Mg3RuC4 in Immm, No. 71, (100) facet, 3.4-Å-thick slab
functional: DFT-PBEsol
vacuum work function: 2.9 eV

Fe2Ni in P-3m1, No. 164, (10-10) facet, 16.8-Å-thick slab
functional: DFT (LDA)
vacuum work function: 4.7 eV